Crystal  Symmetry  Theory  Result
AgCuSnBi  Pmm2  r²SCAN+D3(BJ)  electronic density of states near the Fermi level (within about 0.2 eV) 0.404 states/eV per atom
CoRh  P4/mmm  DFT (PBE)  electronic density of states near the Fermi level (within about 0.2 eV) 1.240 states/eV per atom; near-EF spin polarization -30.31 %; maximum spin magnetic moment on a single atom 1.858 μB